Simulation summary

According to r2SCAN-D4/SMD//B3LYP-D4 with 12 explicit outer waters, the solution-phase equilibrium [Sr(C4H5O6)(H2O)7]⁺ ⇄ [Sr(C4H4O6)(H2O)6] + H⁺ + H2O (solvent: water) (ligand, in any protonation state: L-tartrate) (remark: the same calculation in ωB97M-V/SMD missed its lab check; the method's mean absolute error on like measurements is 2.6 log units) has a pKa (25 °C) of 3.0. According to r2SCAN-D4/SMD//B3LYP-D4 with no outer waters and a literature proton hydration energy, aqueous dissociation ([CeF2(H2O)7]^2+ = [CeF2(OH)(H2O)5]^+ + H2O + H^+) (remark: the same calculation in ωB97M-V/SMD missed its lab check; the method's mean absolute error on like measurements is 4.0 log units) has a pKa (25 °C) of -1.6. At the ωB97M-V/SMD//B3LYP-D4 with 12 explicit outer waters plus a DLPNO-CCSD(T) correction found without them level, the solution-phase equilibrium [Hg(C3H3O4)(H2O)4]⁺ ⇄ [Hg(C3H3O4)(OH)(H2O)2] + H⁺ + H2O (solvent: water) (ligand, in any protonation state: malonate) (remark: the same calculation in ωB97M-V/SMD missed its lab check; the method's mean absolute error on like measurements is 1.9 log units) shows a pKa (25 °C) of 1.6. According to r2SCAN-D4/SMD//B3LYP-D4 with 12 explicit outer waters, the loss of H⁺ from [MoOF(OH)3(H2O)]⁻ to give [MoOF(OH)4]²⁻ in aqueous solution (remark: the same calculation in ωB97M-V/SMD missed its lab check; the method's mean absolute error on like measurements is 2.6 log units) has a pKa (25 °C) of 7.8. At the LC-ωPBE-D3(BJ)/SMD//B3LYP-D4 with no outer waters and a literature proton hydration energy level, the aqueous equilibrium [Zr(HPO4)(H2PO4)(OH)(H2O)4] ⇌ [Zr(HPO4)2(OH)(H2O)2]⁻ + 2 H2O + H⁺ (ligand, in any protonation state: phosphate) (remark: the same calculation in ωB97M-V/SMD missed its lab check; the method's mean absolute error on like measurements is 4.1 log units) shows a pKa (25 °C) of 0.2. At the r2SCAN-D4/SMD//B3LYP-D4 with 12 explicit outer waters level, the aqueous equilibrium [Mn(C6H5O2)(H2O)4]⁺ ⇌ [Mn(C6H4O2)(H2O)4] + H⁺ (ligand, in any protonation state: catecholate) (remark: the same calculation in ωB97M-V/SMD missed its lab check; the method's mean absolute error on like measurements is 2.6 log units) shows a pKa (25 °C) of 2.8. According to ωB97M-V/C-PCM//B3LYP-D4 with no outer waters and a literature proton hydration energy, the dissociation step [Pb(C3H3O4)(H2O)3]⁺ = [Pb(C3H2O4)(H2O)3] + H⁺ (aqueous) (ligand, in any protonation state: malonate) (remark: the same calculation in ωB97M-V/SMD missed its lab check) has a pKa (25 °C) of 4.6. According to r2SCAN-D4/SMD//B3LYP-D4 with no outer waters and a literature proton hydration energy, the dissociation step [Au(NH2OH)(H2O)]⁺ = [Au(NH2OH)(OH)] + H⁺ (aqueous) (ligand, in any protonation state: hydroxylamine) (remark: the same calculation in ωB97M-V/SMD missed its lab check; the method's mean absolute error on like measurements is 4.0 log units) has a pKa (25 °C) of 1.5.